AM05 predicts that a neutral La vacancy in La2PtZnGe2 in P-6m2 (24-atom cell, from the pure elements) (remark: doubtful: it includes the strain energy of another functional's geometry) has an E_f of 4.35 eV.

MACE-MPA-0 (machine-learned potential) predicts that a neutral Nb-on-Cu antisite in sulvanite Cu3NbS4 in P-43m (32-atom cell, from the pure elements) has an E_f of 0.31 eV.

r2SCAN+SOC gives a neutral H interstitial in GaAlNAs in P3m1 (36-atom cell, from the pure elements) (remark: doubtful: it includes the strain energy of another functional's geometry) an E_f of -0.27 eV.

GGA-PBEsol gives a neutral As vacancy (next to 2 Al and 2 In) in InGaAlAs3 in Imm2 (30-atom cell, from the pure elements) an E_f of 2.88 eV.

SevenNet-0 (machine-learned potential) gives a neutral O vacancy (V_O) (site 2 of 4) in CdZn3O4 in P3m1 (32-atom cell, μi = μi(pure element)) an E_f of 4.27 eV.

revPBE predicts that neutral interstitial H (H_i) in tetragonal tungsten silicide (W-rich chemical potentials, 27 atoms per supercell, biaxial ε∥ = -2.4% in (001)) (remark: doubtful: it includes the strain energy of another functional's geometry) has an E_f of 1.85 eV.

PET-MAD-S 1.6 (machine-learned potential) gives a neutral Y vacancy (V_Y) in tetragonal yttrium dicarbide (supercell size: 24 atoms, chemical potential limit: C-rich) an E_f of 3.85 eV.

GGA-PBEsol gives a neutral Li-on-Nb antisite (site 2 of 2) in NaLiNb2O6 in R3 (40-atom cell, from the pure elements) (remark: doubtful: it includes the strain energy of another functional's geometry) an E_f of 12.24 eV.

PET-OMat-S+D3(BJ) (machine-learned potential) predicts that neutral interstitial Li (Li_i) in trigonal elemental selenium (+3% biaxial (0001) strain, 27-atom supercell, elemental reference states) has an E_f of -1.24 eV.

GGA-PBEsol predicts that a neutral Y-on-Sc antisite (Y_Sc) in YScIn2N4 in P4/mmm (32-atom cell, μi = μi(pure element)) has an E_f of 0.27 eV.

GGA-PBE gives a neutral Hf vacancy (V_Hf) (14-fold site) in Hf3ZnN in Cmcm (30-atom cell, μi = μi(pure element)) an E_f of 3.25 eV.

rev-vdW-DF2 predicts that a neutral Ti vacancy (V_Ti) in HfTiSi4 in Amm2 (30-atom cell, μi = μi(pure element)) (remark: doubtful: it includes the strain energy of another functional's geometry) has an E_f of 2.77 eV.

MACE-MPA-0 (machine-learned potential) predicts that a neutral O vacancy (V_O) (site 4 of 4) in Ba2LaCu3O7 (LaBCO) in Pmmm (26-atom cell, μi = μi(pure element)) has an E_f of 2.42 eV.

GGA-PBEsol predicts that a neutral C vacancy (2-fold site) in rhombohedral B4C in R-3m (30-atom cell, C-rich) has an E_f of 0.47 eV.

GGA-PBE predicts that a neutral Y vacancy (V_Y) in cubic Laves phase YRh2 (supercell size: 24 atoms, chemical potential limit: Rh-rich) (remark: doubtful: it includes the strain energy of another functional's geometry) has an E_f of 0.52 eV.

GGA-PBEsol gives a neutral O vacancy (V_O) (2-fold site) in CuTaO3 in Cmcm (30-atom cell, μi = μi(pure element)) (remark: doubtful: it includes the strain energy of another functional's geometry) an E_f of 5.47 eV.

GGA-PBEsol gives a neutral Br-on-As antisite in Sr3AsBr3 in Pm-3m (28-atom cell, from the pure elements) an E_f of 0.73 eV.

SevenNet-l3i5 (machine-learned potential) gives a neutral Co-on-Si antisite (Co_Si) in fluorite-type cobalt disilicide in Fm-3m (supercell size: 24 atoms, chemical potential limit: Si-rich) an E_f of 2.80 eV.

r2SCAN+D4 predicts that a neutral Zn-on-Cd antisite (Zn_Cd) in MgCdZnTe3 in P3m1 (24-atom cell, μi = μi(pure element)) has an E_f of -0.01 eV.

GGA-PBE predicts that a neutral Cl vacancy (V_Cl) in Mg2PCl in P3m1 (36-atom cell, μi = μi(pure element)) has an E_f of 4.06 eV.

MACE-MPA-0+D3(BJ) (machine-learned potential) gives a neutral Se-on-Te antisite (Se_Te) (site 1 of 3) in Mo4SSe4Te3 in P3m1 (48-atom cell, μi = μi(pure element)) an E_f of -0.81 eV.

GGA-PBE gives a neutral Li interstitial (Li_i) in BaLiAgGeSe4 in I-4 (32-atom cell, μi = μi(pure element)) (remark: doubtful: it includes the strain energy of another functional's geometry) an E_f of -0.27 eV.

PBE+D3 gives a neutral N vacancy (site 2 of 2) in beta-Si3N4 in P63/m (28-atom cell, N-rich) (remark: doubtful: it includes the strain energy of another functional's geometry) an E_f of 5.51 eV.

GGA-PBE predicts that a neutral Al-on-Sc antisite in ScAlN2 in R-3m (under +2% of biaxial strain in the (0001) plane ({111} on the underlying cubic axes), 32-atom cell, from the pure elements) (remark: doubtful: it includes the strain energy of another functional's geometry) has an E_f of 1.62 eV.